Computed values

| Crystal | Symmetry | Method | Result |
|---|---|---|---|
| Mn2Fe3Sb4 | P42/m | DFT-r2SCAN | ρ_calc 7.07 g/cm³; energy of cohesion 3.39 eV per atom; DOS(EF) 0.542 per eV per atom |
| Fr2CaAt4 | I4/mmm | r2SCAN+rVV10 | ρ_calc 5.75 g/cm³; ΔE vs. competing phases 33 meV/atom |
| NiRuSb6 | Pn-3 | DFT-r2SCAN | ρ_calc 7.53 g/cm³; ΔE vs. competing phases -36 meV/atom; energy of cohesion 3.49 eV per atom |
| Rb2MnTeO6 | P-3m1 | r2SCAN+U | ρ_calc 4.42 g/cm³; ΔE vs. competing phases 46 meV/atom |